tetragonal Br1 Cs2 F5 K1 Mo1 in I4mm
functional: HSEsol
calculated energy band gap: 3.73 eV

KAgC2 in P4/mmm
functional: PBE0
cell volume per atom: 24.7 Å3/atom

orthorhombic Br2 F2 K1 Rb1 in Cmcm, biaxially strained by +1.5% in the (100) plane
functional: PET-MAD-S 1.6+D3(BJ) (machine-learned potential)
cell volume per atom: 25.4 Å3/atom

rhombohedral Pb3 Se4 Sn1 in R-3m
functional: BEEF-vdW
softest optical mode frequency at q = 0 (negative if unstable): -29.98 cm⁻¹